Computed values

We ran r2SCAN on orthorhombic AcTiO$_{3}$ (space group Pnma) and found that its atomic volume is 12.9 Å3/atom.
When trigonal Lu$_{2}$O$_{2}$Se (lutetium oxyselenide) (space group P$\bar{3}$m1) is calculated with DD-RSH-CAM with spin-orbit coupling, the offset of the lowest direct gap above the band gap calculated with DD-RSH-CAM is 0.09 eV.
When CuAu-ordered GaAlN2 (space group P-4m2) (temperature: 300, mass of: Al, mass: 69.7) is calculated with Boltzmann equation in the hybrid HSE06, with Al's mass set to 69.7, the average lattice thermal conductivity at room temperature from the Boltzmann transport equation (HSE06, mass of one element changed) is 230.60 W/mK, the largest principal value of the HSE06 BTE lattice thermal conductivity tensor at room temperature after mass substitution on one element is 235.18 W/mK, the phonon thermal conductivity κ$_{ph}$ in the lowest-κ direction at room temperature, from the Boltzmann equation with the HSE06 hybrid functional and a modified mass for one element is 221.45 W/mK, the κ$_{L}$,max/κ$_{L}$,min at room temperature (HSE06 phonon BTE, mass of one element altered) is 1.06, the mean lattice thermal conductivity κ$_{l}$ at room temperature from HSE06 Boltzmann transport, with all elements monoisotopic and one assigned a different mass is 290.26 W/mK and the mean frequency-normalised phonon broadening at room temperature from HSE06 Boltzmann transport with one element's atomic mass artificially changed is 0.18 %.
When the (123) surface of Co2OsSi4 (space group I41/a) (no spin) is calculated with r2SCAN, the work function is 4.77 eV.
We ran PBEsol on rhombohedral Ba$_{3}$Y$_{4}$O$_{9}$ (space group R3) and found that its ΔE$_{f}$ is -3.27 eV atom⁻¹.
We ran the bands' velocities (r2SCAN, with PBEsol's spin-orbit correction) on rhombohedral Ta$_{3}$Ru$_{2}$ (space group R$\bar{3}$m) (spin-orbit: if heavy) and found that its unscreened free-carrier plasma energy (r2SCAN meta-GGA, any SOC correction included) is 2.83 eV.
When Al3O3(PO4) (space group R3m) is calculated with r2SCAN, the high-frequency dielectric constant is 2.78, the lowest zone-centre optical mode frequency is 85 1/cm and the highest optical phonon frequency for q → 0 including the nonanalytic term is 1275 1/cm.
When monoclinic Ti$_{5}$VC$_{3}$N$_{3}$ (space group C2/m) is calculated with r2SCAN, the atomic volume is 9.6 Å3/atom.